Simulation summary

- zinc-blende GaAs (F-43m), Se on As's site next to interstitial H, charge +1, spin 1/2, about C3v symmetry, nucleus: As with 4 Ga at 2.42 to 2.46 Å, 3.63 Å from the atom with the most spin, mean of 3 alike: HSE06 hybrid DFT (remark: this charge is never the stable one) quadrupole coupling eQVzz/h of ⁷⁵As 13.9 MHz, field-gradient asymmetry η 0.87, net spin on the atom (in its Voronoi cell) 0.009 electrons, net s spin on the atom (in its PAW sphere) 0.001 electrons, net p spin on the atom (in its PAW sphere) 0.002 electrons, net d spin on the atom (in its PAW sphere) 0.001 electrons